Computed values

* HfZr2 in Pnma: r²SCAN interband ε_2 at 3 eV 18, interband ε_2 at 5 eV 8.0